* Sn3AgCa (I4mm, #107): PET-OMat-S (machine-learned potential) lowest ω_opt(Γ) (< 0 if imaginary) 18.74 1/cm